First-principles data

With r2SCAN with spin–orbit coupling, we obtain for electrons in FePS (P2_1/c, monoclinic) (remark: The undoped crystal's own electrons and holes change the coefficient by 10 μV/K or more up to 10¹⁸ per cm³ at 600 K and up to 10²⁰ at 900 K, and the second set's often at heavier doping and lower temperature too. Those values hang on the gap, and on giving electrons and holes the same relaxation time. r2SCAN usually makes a gap too narrow) a 900 K Seebeck coefficient when doped to 1e+18 carriers per cubic centimeter of -81 uV/K, a 900 K Seebeck coefficient when doped to 1e+19 carriers per cubic centimeter of -197 uV/K, a 900 K Seebeck coefficient when doped to 1e+20 carriers per cubic centimeter of -341 uV/K and a 900 K Seebeck coefficient when doped to 1e+21 carriers per cubic centimeter of -181 uV/K.
With HSE06 with spin–orbit coupling, we obtain for holes in InBr3 (indium(III) bromide) (C2/m, monoclinic) a 900 K Seebeck coefficient when doped to 1e+18 carriers per cubic centimeter of 832 uV/K, a 900 K Seebeck coefficient when doped to 1e+19 carriers per cubic centimeter of 633 uV/K, a 900 K Seebeck coefficient when doped to 1e+20 carriers per cubic centimeter of 435 uV/K and a 900 K Seebeck coefficient when doped to 1e+21 carriers per cubic centimeter of 236 uV/K.
With HSE06 with spin–orbit coupling, we obtain for electrons in MgZnTeSe (R3m, rhombohedral) a 900 K Seebeck coefficient when doped to 1e+18 carriers per cubic centimeter of -418 uV/K, a 900 K Seebeck coefficient when doped to 1e+19 carriers per cubic centimeter of -231 uV/K and a 900 K Seebeck coefficient when doped to 1e+20 carriers per cubic centimeter of -121 uV/K.
Calculations on electrons in YB4 (yttrium tetraboride) (P4/mbm, tetragonal) with r2SCAN with spin–orbit coupling (remark: The undoped crystal's own electrons and holes change the coefficient by 10 μV/K or more up to 10²¹ per cm³ at 300 K, up to 10²¹ at 600 K and up to 10²¹ at 900 K, and the second set's often at heavier doping and lower temperature too. Those values, of which some even have their sign reversed, hang on the overlap, and on giving electrons and holes the same relaxation time. r2SCAN can close a real gap. HSE06 gives these bands no gap) yield a 900 K Seebeck coefficient when doped to 1e+18 carriers per cubic centimeter of 2 uV/K, a 900 K Seebeck coefficient when doped to 1e+19 carriers per cubic centimeter of 2 uV/K, a 900 K Seebeck coefficient when doped to 1e+20 carriers per cubic centimeter of 1 uV/K and a 900 K Seebeck coefficient when doped to 1e+21 carriers per cubic centimeter of -8 uV/K.